According to ωB97M-V//ωB97X-D3(BJ), the gas-phase dissociation MnCp(CO)2(N2) → MnCp(CO)2 + N2 (remark: not checked against measurements; the double hybrid and the other functionals disagree; a ground state's spin is unsure) has a bond dissociation energy at 0 K of 0.78 eV.
At the BEEF-vdW + harmonic transition-state theory on rescaled rev-vdW-DF2 geometries and vibrations level, outward diffusion of H at the TiN(100) surface (1.4 hydrogen atoms nm⁻², deeper (2.15–4.3 Å) to shallow (≤ 2.15 Å) subsurface site, each the most stable in its range, no quantum tunneling) (remark: not checked against measurements) shows a log10 of the rate constant in s⁻¹ (200 °C) of 5.9, a log10 of the rate constant in s⁻¹ (300 °C) of 7.2 and a log10 of the rate constant in s⁻¹ (400 °C) of 8.1.